Simulation summary

CsCu2F5 [P21/c]; r2SCAN+U; Cs 5p PDOS per atom integrated over occupied states 6.0; cesium 5p band centre (filled states only, valence band top at zero) -5.42 eV; Cu 3d PDOS per atom integrated over occupied states 9.1; copper 3d band centre (filled states only, valence band top at zero) -2.83 eV; F 2p PDOS per atom integrated over occupied states 5.7; fluorine 2p band centre (filled states only, valence band top at zero) -2.81 eV
Gd1 Na1 O8 S2 [P21/m]; DFT (r2SCAN); O 2p PDOS per atom integrated over occupied states 4.9; oxygen 2p band centre (filled states only, valence band top at zero) -2.92 eV